Calculated properties

We ran RPBE//r²SCAN+rVV10 on the removal of one surface atom as Ni(g) on clean (110) surface of NiAl (0.92 nm² cell) (remark: not checked against measurements; an upper bound) and found that its lowest removal energy found among the sites, with any ligands supplied by the surface is 5.21 eV.
When the removal of one surface atom as SiCl(g) on (2×1) Si(100) with Cl on every dimer atom, one each (1.18 nm² cell) is calculated with HSE06//r²SCAN+rVV10 (remark: not checked against measurements; an upper bound), the lowest removal energy found among the sites, with any ligands supplied by the surface is 6.00 eV.
We ran r²SCAN+rVV10 on the removal of one surface atom as SiF4(g) on F-containing amorphous SiO2 (restructured, HF uptake of 4.1 molecules nm⁻²) (1.45 nm² cell) (remark: not checked against measurements; a rebuilt layer, which a real surface needn't reach; an upper bound; one patch of a glass that a learned potential made) and found that its lowest removal energy found among the sites, with any ligands supplied by the surface is 0.97 eV.
We ran HSE06//r²SCAN+rVV10 on the removal of one surface atom as GeI2(g) on partially I-substituted Ge(111):H (one H per top Ge atom, 7.2 H nm⁻² exchanged for I) (1.25 nm² cell) (remark: not checked against measurements; an upper bound) and found that its lowest removal energy found among the sites, with any ligands supplied by the surface is 2.92 eV.
We ran RPBE//r²SCAN+rVV10 on the removal of one surface atom as Pt(g) on bare Pt(111) following oxygen adsorption, 22.5 × 10¹⁴ cm⁻² O added (0.80 nm² cell) (remark: not checked against measurements; a rebuilt layer, which a real surface needn't reach; an upper bound) and found that its lowest removal energy found among the sites, with any ligands supplied by the surface is 4.46 eV.
We ran rev-vdW-DF2//r²SCAN+rVV10 on the removal of one surface atom as H2O(g) on amorphous HfO2 surface with an initial OH density of 6.7 nm⁻², after uptake of 3.3 HF nm⁻² (1.20 nm² cell) (remark: not checked against measurements; a rebuilt layer, which a real surface needn't reach; an upper bound; one patch of a glass that a learned potential made) and found that its lowest removal energy found among the sites, with any ligands supplied by the surface is 0.82 eV.
We ran RPBE//r²SCAN+rVV10 on the removal of one surface atom as AlI3(g) on bare Al(111) following iodine adsorption, 10.9 × 10¹⁴ cm⁻² I added (0.83 nm² cell) (remark: not checked against measurements; a rebuilt layer, which a real surface needn't reach; an upper bound) and found that its lowest removal energy found among the sites, with any ligands supplied by the surface is -1.60 eV.
When the removal of one surface atom as GaBr3(g) on rearranged form of bare β-Ga2O3(010), after replacing 5.1 O per nm² by 2 Br each (1.37 nm² cell) is calculated with rev-vdW-DF2//r²SCAN+rVV10 (remark: not checked against measurements; a rebuilt layer, which a real surface needn't reach; an upper bound), the lowest removal energy found among the sites, with any ligands supplied by the surface is 0.64 eV.